According to LAK on r2SCAN geometries, an In atom (bonded to 5 O; to 6 O without the defect; 3.03 Å from the defect) at an O vacancy holding one H (charge -1; as H on metal; the missing O was bonded to 3 In and 1 Zn; nearest metals Zn at 1.5 Å, Zn at 1.7 Å, Zn at 1.8 Å, Zn at 2.4 Å and Zn at 3.2 Å) in amorphous InGaZnO4 (a-InGaZnO4) (remark: such values missed their lab check, which had only other elements; a learned potential made the glass; metals trap two of the electrons, and in HSE06 such forms are almost never as stable as charge +1; includes a lasting rearrangement of the glass) has a quadrupole coupling C_Q of ¹¹⁵In of -249 MHz.